Computed values

With PBEsol, we obtain for a Br-for-O substitution (4-fold site) in monoclinic YNbO<sub>4</sub> (1-in-16 replacement) a ΔE<sub>sub</sub> of 5.39 eV.
Calculations on the neutral Ge vacancy (4-fold site) in Sr<sub>2</sub>Zn<sub>4</sub>AlGe<sub>3</sub> (P-4m2) (calculated in a cell of 30 atoms) with LDA yield a density of electronic states g(E) within roughly 0.4 eV on either side of the Fermi level of 0.270 states/eV per atom.
With HSE06, we obtain for the neutral Sb vacancy (site 6 of 7) in In<sub>7</sub>GaAsSb<sub>7</sub> (Cm) (relative to the pure elements, supercell of 48 atoms) (remark: doubtful: it includes the strain energy of another functional's geometry) a ΔE<sub>f</sub> of 3.21 eV.
With HSE06+D3, we obtain for LaPtI (P-3m1) a calculated energy band gap of 1.38 eV.
Calculations on a S-for-Cl substitution in CrFCl<sub>2</sub> (Immm) (1-in-16 replacement) with MVS yield a M<sub>tot</sub> per cell of 1.002 Bohr magnetons and a maximum site-projected spin moment of 2.915 Bohr magnetons.
Calculations on HP2-SiS2 (P21/c) with optB88-vdW yield a calculated largest spacing between adjacent energy levels near the Fermi level of 2.832 eV and a calculated electronic gap between occupied and empty levels of 2.832 eV.
Calculations on the neutral Sb vacancy in B<sub>4</sub>P<sub>2</sub>AsSb (R3m) (calculated in a cell of 72 atoms) with r²SCAN+D3(BJ)-ATM yield a M<sub>tot</sub> per cell of 1 Bohr magnetons and a maximum site-projected spin moment of 0.392 Bohr magnetons.
Calculations on the neutral Ga vacancy (site 2 of 3) in Ga<sub>5</sub>AlN<sub>6</sub> (Pmm2) (relative to the pure elements, supercell of 48 atoms) with PBEsol yield a ΔE<sub>f</sub> of 7.56 eV.
Calculations on Cd<sub>2</sub>Zn<sub>3</sub>S<sub>4</sub>Se (Imm2) with r²SCAN yield a calculated direct band gap of 1.755 eV.
Calculations on As substituting for Se in Cd2HgS2Se (Imm2) (1 in 5) with LDA (remark: doubtful: the moment doesn't fit the electron count, so bands are partly filled on this k-mesh) yield a M<sub>tot</sub> per cell of 0.674 Bohr magnetons and a maximum site-projected spin moment of 0.203 Bohr magnetons.
Calculations on a Hf-for-Ti substitution in ScTiNi (P-62m) (1-in-9 replacement) with PET-OMat-S (machine-learned potential) yield a ΔE<sub>sub</sub> of 0.06 eV.
Calculations on a CaY<sub>2</sub>Ru(110) slab (P4/mmm) (slab thickness = 4.8 Å) with HISS yield a WF of 3.10 eV.